Calculated properties

Hg1 Se2 Zn1 in Pna21 by GGA-PBEsol → enthalpy of formation -0.4 eV/atom
Pd3Ga in P63/mmc by r²SCAN → enthalpy of formation -0.5 eV/atom
MgZnS2 in Pmc21 by HSE → enthalpy of formation -1.2 eV/atom
orthorhombic CsPbBr3 in Pnma by r²SCAN → enthalpy of formation -1.6 eV/atom
Cd2 O1 S1 in Pmmn by r²SCAN → enthalpy of formation -0.9 eV/atom
TiNb3MoNi in I4/mmm by r²SCAN+rVV10 → enthalpy of formation -0.1 eV/atom
Sc4Au3Sn in R-3m by HSE (remark: doubtful: it includes the strain energy of another functional's geometry) → enthalpy of formation -0.8 eV/atom
Hf3 O7 Pb1 in P21/m by GGA-PBEsol → enthalpy of formation -3.2 eV/atom